Calculated properties

A neutral Ga atom on Si's site in clean Si(001)-(2×1) capped with a single atomic layer of As (surface cell area 2.36 nm²) was studied in RPBE//r2SCAN+rVV10 (remark: r2SCAN+rVV10 missed its lab check; includes a rearrangement of the surface), where its E(layer 3, under a dimer row) − E(layer 9) equals 0.17 eV.
A neutral Bi atom on Si's site in clean Si(001)-2×1, strained by +3.0% in its plane (2.51 nm² cell) was studied in RPBE//r2SCAN+rVV10 (remark: r2SCAN+rVV10 missed its lab check; a bare dimer is flat rather than buckled in some state; a structure isn't fully relaxed; includes a rearrangement of the surface; on this stretched face a flat dimer may be lower; the reference has a trapped carrier, so it depends on that one's depth), where its E(layer 3, under a dimer row) − E(layer 9) equals -0.11 eV.
A neutral Al atom on Si's site in clean Si(001)-(2×1) capped with a single atomic layer of As (surface cell area 2.36 nm²) was studied in rev-vdW-DF2//r2SCAN+rVV10 (remark: r2SCAN+rVV10 missed its lab check; includes a rearrangement of the surface), where its E(layer 3, under a dimer row) − E(layer 9) equals 0.21 eV.